Calculated properties

Formula & Space group & Case & Method & Remark & Result \\
\hline
amorphous multicomponent oxide with In, Ga and Zn cations in a mole ratio of 2:1:1 & - & In atom (neighbours O at 2.02, 2.08, 2.20 and 2.24 Å; H at 2.28 Å; nearest metal In at 3.03 Å; 2.13 Å from the defect) at an O vacancy holding one H (charge 0; as H on metal; the missing O was bonded to 3 In and 1 Zn; nearest metals In at 2.0 Å, In at 2.1 Å, In at 2.4 Å, Zn at 2.5 Å and Zn at 3.5 Å) & LAK on r2SCAN geometries & a learned potential made the glass; it may ionize in a larger cell; this form is never the stable one in HSE06 & local s spin magnetization inside the PAW sphere 0.033 electrons; l = 1 projected spin population in the atom's PAW augmentation sphere 0.032 electrons; d-orbital spin population in the atom's PAW sphere 0.008 electrons \\
4H-SiC & P63mc & As on Si's site next to vanadium (V, which isn't a vacancy) on Si's site, 4H polytype, charge +1, spin 1/2, on the hexagonal site of Si and the quasi-cubic site of Si, about Cs symmetry, nucleus: Si with 4 C at 1.87 to 1.90 Å, 3.04 Å from the atom with the most spin & PBEsol on HSE06 geometries & the isotropic part lacks core polarization & isotropic hyperfine interaction with the ²⁹Si nucleus -51.1 MHz; A_dip(²⁹Si) (A∥ = A_iso + 2A_dip) -2.57 MHz \\
rutile SnO2 & P42/mnm & F on O's site next to Ga on Sn's site, charge +1, spin 1/2, about Cs symmetry, nucleus: F with 2 Sn at 2.14 to 2.15 Å and 1 Ga at 2.36 Å, part of the defect, 3.17 Å from the atom with the most spin & PBEsol on HSE06 geometries & in a test radical the isotropic part was over 25% off the all-electron value & ¹⁹F isotropic hfc constant -4.45 MHz; anisotropic ¹⁹F hyperfine constant b (A∥ = a + 2b) -0.26 MHz \\
an adlayer of dmap on Al-terminated NiAl(100) & - & 1.49 nm² cell, dmap: 1-dimethylamino-2-propoxide & RPBE//rev-vdW-DF2 & not checked against measurements & coverage-dependent average formation energy per adsorbate, θ = 0.7 nm⁻², relative to CH4, H2O, NH3 and H2 in the gas phase 4.25 eV; coverage-dependent average formation energy per adsorbate, θ = 1.3 nm⁻², relative to CH4, H2O, NH3 and H2 in the gas phase 4.40 eV; coverage-dependent average formation energy per adsorbate, θ = 2.0 nm⁻², relative to CH4, H2O, NH3 and H2 in the gas phase 4.63 eV; coverage-dependent average formation energy per adsorbate, θ = 2.7 nm⁻², relative to CH4, H2O, NH3 and H2 in the gas phase 4.98 eV; coverage-dependent average formation energy per adsorbate, θ = 3.3 nm⁻², relative to CH4, H2O, NH3 and H2 in the gas phase 5.03 eV; coverage-dependent average formation energy per adsorbate, θ = 4.0 nm⁻², relative to CH4, H2O, NH3 and H2 in the gas phase 5.22 eV \\
cubic-derived (Fm-3m) ZrO2 (110) film with 8 layers of metal ions and vacuum on both sides & - & with 3 H2O taken up on each face per 36 Å² cell & one-shot HSE06 on r2SCAN+rVV10 orbitals and geometries & not checked against measurements; the film left that phase as it relaxed, and what it became depends on the search & surface excess energy per unit area relative to the parent crystal and gaseous H2O at 0 K, averaged over both sides -0.578 J m-2; E − E_ref (ref.: bulk monoclinic P21/c with isolated H2O at 0 K) 9.8 meV per cation \\
zircon-type hafnium silicate & - & substitutional Ti impurity at the Hf site next to a substitutional Al impurity at the Si site, in its lowest form at each charge & hybrid DFT (HSE06) & the supercell may bias an open shell's anisotropy; not checked against measurements & lowest principal value of the force dipole tensor at defect charge q = 0 (positive when it dilates the crystal) -7.1 eV; intermediate principal elastic dipole component, charge 0 (sign convention: positive = expansive) -1.1 eV; elastic dipole tensor, max. principal value (q = 0, > 0 for expansion) 4.3 eV \\
Si40O40N18C10H14 model of amorphous SiOCN with 11 at.% hydrogen & - & one CO molecule, at one cell's bottleneck, in a ring of 8 Si, 2 C, 1 N and 5 O atoms, centred 1.94 Å from the nearest atom of the undisturbed glass, closest contact C to H 2.32 Å, at the transition state & r2SCAN+rVV10 & the glass is a bond-switching model; for the intact gas, which may also react with the glass & largest harmonic wavenumber of the guest species with the host immobilized 2110 1/cm; 2nd highest harmonic frequency of the guest (host atoms fixed) 310 1/cm; 3rd highest harmonic frequency from the guest-only partial Hessian 280 1/cm; 4th highest guest harmonic frequency in the frozen-host approximation 190 1/cm; 5th highest guest harmonic frequency in the frozen-host approximation 140 1/cm \\
the reaction Rh(CO)2* → Rh(CO)* + CO* on Al/Rh-terminated RhAl(110) precovered with 5.9 Al(CH3) per nm² & - & 1.01 nm² cell & rev-vdW-DF2 & this method missed its lab check on clean surfaces' barriers; the layer rearranges into a higher form than its reference, and a lower one may exist; the saddle has no imaginary mode on a rigid slab & activation barrier for the back reaction starting from separately adsorbed products 1.18 eV \\
hexagonal hafnium diboride & P6/mmm, hexagonal & Na(i) diffusion & PBEsol on r2SCAN geometries & not checked against measurements & activation energy for migration within the (001) plane 0.74 eV; activation energy for migration in three dimensions 2.22 eV \\
cleavage of SiH3Cl* into SiH2Cl* and H* on NiSi(111) with Ni/Si termination and 1.9 preadsorbed EtCp per nm² & - & 1.54 nm² cell & rev-vdW-DF2 & not checked against measurements; an adsorbed state may be short-lived & reaction energy relative to isolated adsorbed species, without coadsorbate interactions -1.08 eV \\
amorphous In-Ga oxide (In:Ga = 1:2) & - & In atom (neighbours O at 2.03, 2.19, 2.32, 2.34 and 2.37 Å; nearest metal Ga at 3.19 Å; 1.83 Å from the defect) at an O vacancy (charge +1; the missing O was bonded to 1 In and 2 Ga; nearest metals Ga at 1.6 Å, In at 1.8 Å, Ga at 2.6 Å, Ga at 3.3 Å and In at 3.4 Å) & LAK on r2SCAN geometries & a learned potential made the glass; this form is never the stable one in HSE06 & local s spin magnetization inside the PAW sphere 0.038 electrons; l = 1 projected spin population in the atom's PAW augmentation sphere 0.049 electrons; d-orbital spin population in the atom's PAW sphere 0.011 electrons \\
gallium zinc oxide (amorphous, 5 Ga per 1 Zn) & - & O atom (bonded to 3 Ga; 2.85 Å from the defect) at an O vacancy (charge 0; the missing O was bonded to 3 Ga; nearest metals Ga at 1.4 Å, Ga at 1.6 Å, Ga at 2.0 Å, Ga at 2.8 Å and Zn at 3.1 Å) & DFT (r2SCAN) & such values missed their lab check; a learned potential made the glass & C_Q(¹⁷O) 3.78 MHz; EFG tensor asymmetry 0.46 \\
HfSiO4/Si(001) interface & - & Hf atom (bonded to 4 O at 1.92 to 2.27 Å and 1 Si at 2.81 Å; 2.0 Å from the defect's centre; 1.6 Å into the amorphous HfSiO4 from the interface) at an O vacancy (charge 0; 2.8 Å into the amorphous HfSiO4 from the interface) in a stack & hybrid DFT (HSE06) & one small model of the interface; includes a wider rearrangement of the stack; atoms move off their sites & ground-state IAO charge of Hf 1.50 e \\
trigonal lithium niobate & - & substitutional Ca impurity at the Li site & DD-RSH-CAM & this charge state isn't settled & d_min(Ca–O), q = +1 2.21 Å; distance of the Ca atom from the lattice site, charge +1 0.26 Å; d_min(Ca–O), q = 0 2.20 Å; distance of the Ca atom from the lattice site, charge 0 0.28 Å \\
tetragonal ordered AlSb0.5As0.5 & P-4m2, tetragonal & N interstitial defect, an ordered alloy & r2SCAN+rVV10 with HSE06 band edges & a lower state may be missing; spin-orbit coupling matters here, and is left out; a charge may not be stable & charge-state transition level (−2/−3) referenced to the VBM 1.10 eV; charge-state transition level (−2/−3) under the CBM 0.23 eV \\
otherwise clean InP(110) surface & - & reaction Ga(C2H5)2* → GaC2H5* + H* + C2H4(g) (β-hydride elimination; the group's β H atom goes to a surface In atom that is bonded to its site) at two bonded surface atoms (In-H and P-Ga(C2H5)2), 1.47 nm² cell & r2SCAN+rVV10 & not checked against measurements & energy change of reaction, final state = separated products 1.94 eV; ΔE_r to the adsorbed product state, prior to desorption 1.58 eV; ΔE_des of the gaseous product 0.35 eV \\
La on Si's site in a stack of amorphous SiO2 between TaN(001) electrodes with 4.0 more O per nm² & - & 9.6 Å from the electrode's outer plane at interface 1, in the amorphous SiO2, at a site bonded to 4 O, 8.0×10¹³ per cm² & hybrid DFT (HSE06) & one site in one model; the defect moves or rebonds away from this site; a lone defect's would differ; a hybrid's energy for a metal is a doubtful reference; not checked against measurements & formation energy at the electrode's Fermi level (against double hcp La and Si) -0.55 eV \\
Ta2N & P-31m & S trapped at a vacancy of N, the lowest of the inequivalent N sites & RPBE on rescaled r2SCAN geometries & not checked against measurements; the lowest interstitial has a host atom off its site, which may take a high barrier to reach; in the undisturbed crystal it would dissolve less, bind to vacancies more strongly and perhaps move faster & log10 of the vacancy concentration per host atom required to trap 50% of the S at 100 °C -33.8; log10 of the vacancy concentration per host atom required to trap 50% of the S at 400 °C -18.8; log10 of the vacancy concentration per host atom required to trap 50% of the S at 800 °C -11.8 \\
tetragonal ditungsten nitride & I4_1/amd, tetragonal & substitutional Cr impurity at the W site & RPBE on r2SCAN geometries & - & atomic magnetic moment of chromium 1.95 μB \\
rutile TiO2 with 2 La for Ti and 1 O vacancy in 16 formula units & - & lowest arrangement found, stress-free, space group P1, the ideal rutile cell's axes a ≤ b, single domain at 0 K and fixed strain & DFT-PBEsol & the same calculation in r2SCAN+rVV10 missed its lab check; the rutile cell is partly reconstructed; the rutile cell can't hold a distortion that may lower it; the cell is polar, so this may be a frozen ferroelectric's response; undoped rutile TiO2 comes out much too soft & effective k value along c over ±1 MV/cm 130; dielectric polarization induced by a c-axis bias of 1 MV/cm of the stiffer polarity 9.82 μC cm⁻²; volumetric energy density stored at a c-axis bias of 1 MV/cm of the stiffer polarity 4.28 J/cm³; P_ind (1 MV/cm, c axis, softer polarity) 13.06 μC cm⁻²; c-axis energy storage density (ESD) at 1 MV/cm for the softer polarity 5.41 J/cm³ \\
an N dangling bond (backed by three Ga) with Se in place of the N near the interface of SiO2 on the polar faces of GaN & - & 1.0 Å into the GaN from interface 2, the N face, (000-1), of GaN against SiO2 & hybrid DFT (HSE06) & one site in one model; shallow levels aren't counted; includes a wider rearrangement of the stack; its depth differs with its charge & most stable defect charge state with the Fermi energy at the valence-band maximum of GaN 2 e; equilibrium charge state with E_F at the conduction band edge of GaN 0.00 e \\
ScAl & Pm-3m & free-standing 1.07 nm thick (111) film, 11 atomic layers, both faces Al-terminated, 300 K, current along [10-1] & RPBE on rescaled r2SCAN geometries & not checked against measurements & ballistic electrical conductance per unit width with a rigid -0.2 eV shift of the Fermi level 3.64 G₀/nm; ballistic electrical conductance per unit width with a rigid -0.1 eV shift of the Fermi level 3.87 G₀/nm; ballistic electrical conductance per unit width with a rigid +0.1 eV shift of the Fermi level 3.73 G₀/nm; ballistic electrical conductance per unit width with a rigid +0.2 eV shift of the Fermi level 1.91 G₀/nm \\
Ta2Si & I4/mcm & free-standing 0.78 nm thick (101) film, 12 atomic layers, both faces Ta-terminated and cut 0.34 Å above the next Si layer, 300 K, current along [1-1-1] & DFT (r2SCAN) & not checked against measurements & ballistic Landauer conductance per width 3.94 G₀/nm; ballistic conductance per unit cross-sectional area 0.391 ×10¹⁵ S/m²; area-normalized ballistic conductance relative to bulk 0.854; fraction of bulk conductivity at the same constant scattering time 0.445 \\
the reaction SiHCl3* → SiCl3* + H* on Si-terminated NbSi2(10-12) precovered with 3.9 N(CH3)2 per nm² & - & 1.53 nm² cell & harmonic transition-state theory on RPBE//rev-vdW-DF2 & the surface itself rearranges; the barrier may be too low, as DFT didn't follow the whole path; may be too fast, as any rise to the separated fragments isn't counted & log₁₀ of the reaction probability per gas-surface collision at 300 °C, without blocking by the layer -17.6 \\